Computed values

Calculations on SrRu3Ga2 (space group P6/mmm) with DFT-HSE06 (remark: doubtful; without LO-TO splitting) yield a highest zone-center phonon frequency of 266 cm⁻¹. Calculations on zinc silicate-III (space group No. 62) ((010) biaxial strain, ε = +1%) with DD-PBE0 yield a calculated band gap of 6.30 eV. As measured, unstrained Zn2SiO4 (willemite, R-3) has a band gap of 5.4 eV.